Computed values

DFT-PBEsol gives a Li4IrO4(101) slab [I4/m, tetragonal] (9.8 Å film) (remark: not the ground state; doubtful: two programs disagree under PBEsol) a net magnetization of 0.33 Bohr magnetons per atom.